Computed values

At the optB88-vdW on rev-vdW-DF2 geometries level, an ordered monolayer of the sulfonic acid C8H18O3S (R-SO3H → RSO3* + H*, R = octyl, H* on a surface anion) on clean rutile GeO2(110) (1-molecule cell, 2.8 molecules/nm²) (remark: not checked against measurements; sensitive to the slab's thickness) shows a reaction energy per molecule (from the uncoated surface and the gas, negative if favourable) of -3.26 eV. According to BEEF-vdW on rev-vdW-DF2 geometries, an ordered monolayer of the alcohol C18H38O (R-OH → RO* + H*, R = octadecyl, H* on a surface anion) on bare (001) surface of the monoclinic polymorph of ZrO2 (1-molecule cell, 3.73 molecules/nm²) (remark: not checked against measurements; the surface may rebuild to a lower form) has a reaction energy per molecule (from the uncoated surface and the gas, negative if favourable) of -2.49 eV. According to BEEF-vdW on rev-vdW-DF2 geometries, an ordered monolayer of the phosphonic acid C12H24F3O3P (R-PO(OH)2 → RPO3H* + H*, R = 12,12,12-trifluorododecyl, H* on a surface anion) on bare rutile TiO2(110) (3.49 molecules per nm², 2 per cell) (remark: not checked against measurements; sensitive to the slab's thickness; protons moved, so the layer isn't quite the equation's product) has a reaction energy per molecule (from the uncoated surface and the gas, negative if favourable) of -2.56 eV. According to optB88-vdW on rev-vdW-DF2 geometries, an ordered monolayer of the thiol C11H25NS (R-SH → RS* + ½ H2, R = 11-aminoundecyl) on bare Ir(111) substrate (2-molecule cell, 4.49 molecules/nm²) (remark: not checked against measurements; a thicker slab probably binds a little more strongly) has a reaction energy per molecule (from the uncoated surface and the gas, negative if favourable) of -3.03 eV. At the BEEF-vdW on rev-vdW-DF2 geometries level, an ordered monolayer of the silanetriol C11H24O3Si (O-H* + R-Si(OH)3 → O-Si(OH)2R* + H2O, R = undec-10-enyl) on β-Si3N4(0001) surface bearing 6.0 OH and 6.0 NH per square nanometer (2-molecule cell, 4 molecules/nm²) (remark: not checked against measurements; the silanes aren't cross-linked; the uncoated surface has a lower, rebuilt form) shows a reaction energy per molecule (from the uncoated surface and the gas, negative if favourable) of -0.73 eV. At the r2SCAN+rVV10 on rev-vdW-DF2 geometries level, an ordered monolayer of the thiol C6HF5S (R-SH → RS* + H*, R = pentafluorophenyl, H* on a surface anion) on bare (001) surface of the monoclinic polymorph of HfO2 (2-molecule cell, 3.79 molecules/nm²) (remark: not checked against measurements; the surface may rebuild to a lower form) shows a reaction energy per molecule (from the uncoated surface and the gas, negative if favourable) of -2.10 eV. At the optB88-vdW on rev-vdW-DF2 geometries level, an ordered monolayer of the carboxylic acid C13H26O2 (R-COOH → RCOO* + H*, R = dodecyl, H* on a surface anion) on bare rutile SnO2(110) (3.11 molecules per nm², 2 per cell) (remark: not checked against measurements; sensitive to the slab's thickness) shows a reaction energy per molecule (from the uncoated surface and the gas, negative if favourable) of -3.74 eV. According to optB88-vdW on rev-vdW-DF2 geometries, an ordered monolayer of the amine C4H11N (R-NH2 → RNH2*, R = butyl) on bare Cu(110) substrate (2-molecule cell, 4.46 molecules/nm²) (remark: not checked against measurements; a thicker slab binds a little more weakly) has a reaction energy per molecule (from the uncoated surface and the gas, negative if favourable) of -1.18 eV. At the rev-vdW-DF2 level, an ordered monolayer of the alkene C8H8 (Si-H* + R-CH=CH2 → Si-CH2CH2R*, R = phenyl) on H/Si(110) (1 ML, on-top sites) (2-molecule cell, 3.19 molecules/nm²) (remark: not checked against measurements) shows a reaction energy per molecule (from the uncoated surface and the gas, negative if favourable) of -1.56 eV and a reaction energy per area (from the uncoated surface and the gas, negative if favourable) of -5.0 eV/nm². According to optB88-vdW on rev-vdW-DF2 geometries, an ordered monolayer of the carboxylic acid C12H24O3 (R-COOH → RCOO* + H*, R = 11-hydroxyundecyl, H* on a surface anion) on bare GaN(10-10) (3.04 molecules per nm², 1 per cell) (remark: not checked against measurements) has a reaction energy per molecule (from the uncoated surface and the gas, negative if favourable) of -4.80 eV. At the optB88-vdW on rev-vdW-DF2 geometries level, an ordered monolayer of the thiol C10H5F17S (R-SH → RS* + H*, R = 1H,1H,2H,2H-perfluorodecyl, H* on a surface anion) on bare α-Al2O3(1-102) (2.74 molecules per nm², 2 per cell) (remark: not checked against measurements) shows a reaction energy per molecule (from the uncoated surface and the gas, negative if favourable) of -2.70 eV. At the rev-vdW-DF2 level, an ordered monolayer of the phosphonic acid C10H6F17O3P (R-PO(OH)2 → RPO3H* + ½ H2, R = 1H,1H,2H,2H-perfluorodecyl) on bare Ti(0001) substrate (1-molecule cell, 3.37 molecules/nm²) (remark: not checked against measurements; r2SCAN+rVV10's magnetism here may be an artefact; a packing with broken molecules is lower, so the layer may not last; without spin, though the layer may be magnetic) shows a reaction energy per molecule (from the uncoated surface and the gas, negative if favourable) of -4.65 eV and a reaction energy per area (from the uncoated surface and the gas, negative if favourable) of -15.6 eV/nm². At the optB88-vdW on rev-vdW-DF2 geometries level, an ordered monolayer of the phosphonic acid C11H26NO3P (R-PO(OH)2 → RPO3H* + ½ H2, R = 11-aminoundecyl) on bare Au(111) substrate (2-molecule cell, 3.92 molecules/nm²) (remark: not checked against measurements; without the herringbone reconstruction) shows a reaction energy per molecule (from the uncoated surface and the gas, negative if favourable) of -1.84 eV. At the r2SCAN+rVV10 on rev-vdW-DF2 geometries level, an ordered monolayer of the thiol C12H23F3S (R-SH → RS* + ½ H2, R = 12,12,12-trifluorododecyl) on bare Ta(110) substrate (1-molecule cell, 3.26 molecules/nm²) (remark: not checked against measurements) shows a reaction energy per molecule (from the uncoated surface and the gas, negative if favourable) of -4.32 eV and a work function of the uncoated surface of 5.00 eV. According to optB88-vdW on rev-vdW-DF2 geometries, an ordered monolayer of the amine C12H27N (R-NH2 → RNH2*, R = dodecyl) on bare Ru(10-10) (4.36 molecules per nm², 1 per cell) (remark: not checked against measurements) has a reaction energy per molecule (from the uncoated surface and the gas, negative if favourable) of -2.58 eV. At the BEEF-vdW on rev-vdW-DF2 geometries level, an ordered monolayer of the carboxylic acid C3H6O2 (R-COOH → RCOO* + ½ H2, R = ethyl) on bare Rh(111) (4.02 molecules per nm², 1 per cell) (remark: not checked against measurements) shows a reaction energy per molecule (from the uncoated surface and the gas, negative if favourable) of -0.71 eV and a work function of the uncoated surface of 5.35 eV. At the BEEF-vdW on rev-vdW-DF2 geometries level, an ordered monolayer of the thiol C12H10S (R-SH → RS* + ½ H2, R = biphenyl-4-yl) on bare Co(0001) (3.81 molecules per nm², 2 per cell) (remark: not checked against measurements) shows a reaction energy per molecule (from the uncoated surface and the gas, negative if favourable) of -1.70 eV and a work function of the uncoated surface of 5.14 eV. According to r2SCAN+rVV10 on rev-vdW-DF2 geometries, an ordered monolayer of the thiol C18H38S (R-SH → RS* + H*, R = octadecyl, H* on a surface anion) on bare tetragonal SrTiO3(001), SrO-ended (3-molecule cell, 4.95 molecules/nm²) (remark: not checked against measurements; protons moved, so the layer isn't quite the equation's product) has a reaction energy per molecule (from the uncoated surface and the gas, negative if favourable) of -2.73 eV. According to BEEF-vdW on rev-vdW-DF2 geometries, an ordered monolayer of the sulfonic acid C10H5F17O3S (R-SO3H → RSO3* + H*, R = 1H,1H,2H,2H-perfluorodecyl, H* on a surface anion) on bare MgO(100) surface (1-molecule cell, 2.84 molecules/nm²) (remark: not checked against measurements) has a reaction energy per molecule (from the uncoated surface and the gas, negative if favourable) of -2.74 eV. According to r2SCAN+rVV10 on rev-vdW-DF2 geometries, an ordered monolayer of the sulfonic acid C8H18O3S (R-SO3H → RSO3* + ½ H2, R = octyl) on bare Al(111) substrate (2-molecule cell, 4.15 molecules/nm²) (remark: not checked against measurements; a thicker slab binds a little more weakly) has a reaction energy per molecule (from the uncoated surface and the gas, negative if favourable) of -2.75 eV. According to r2SCAN+rVV10 on rev-vdW-DF2 geometries, an ordered monolayer of the phosphonic acid C10H6F17O3P (R-PO(OH)2 → RPO3* + H2, R = 1H,1H,2H,2H-perfluorodecyl) on bare NiAl(110) surface (2-molecule cell, 2.47 molecules/nm²) (remark: not checked against measurements) has a reaction energy per molecule (from the uncoated surface and the gas, negative if favourable) of -2.99 eV and a work function of the uncoated surface of 4.86 eV. According to BEEF-vdW on rev-vdW-DF2 geometries, an ordered monolayer of the alcohol C10H5F17O (R-OH → RO* + ½ H2, R = 1H,1H,2H,2H-perfluorodecyl) on bare TiN(100) surface (1-molecule cell, 2.8 molecules/nm²) (remark: not checked against measurements) has a reaction energy per molecule (from the uncoated surface and the gas, negative if favourable) of -1.97 eV and a work function of the uncoated surface of 3.15 eV. At the optB88-vdW on rev-vdW-DF2 geometries level, an ordered monolayer of the thiol C11H22S (R-SH → RS* + H*, R = undec-10-enyl, H* on a surface anion) on bare wurtzite ZnO(10-10) (3-molecule cell, 4.47 molecules/nm²) (remark: not checked against measurements) shows a reaction energy per molecule (from the uncoated surface and the gas, negative if favourable) of -2.96 eV. At the optB88-vdW on rev-vdW-DF2 geometries level, an ordered monolayer of the amine C10H6F17N (R-NH2 → RNH2*, R = 1H,1H,2H,2H-perfluorodecyl) on bare Ni(111) substrate (1-molecule cell, 2.75 molecules/nm²) (remark: not checked against measurements) shows a reaction energy per molecule (from the uncoated surface and the gas, negative if favourable) of -2.19 eV.